When AgCN (P6mm) is calculated with DFT (r2SCAN), the direction-averaged hole mass m<sub>h</sub> (harmonic mean) is 1.410 m_e. We ran DFT (PBEsol) on Ni2AgPt4 (Imm2) and found that its V/N is 14 Å³/atom. We ran HSE06+D3(BJ) on GeS<sub>4</sub>Te (P2/m, no. 10) and found that its calculated band gap is 0.5 eV. When Ga<sub>7</sub>N<sub>4</sub>P<sub>2</sub>Sb (R3m, no. 160) is calculated with DFT (PBEsol), the V/N is 16 Å³/atom.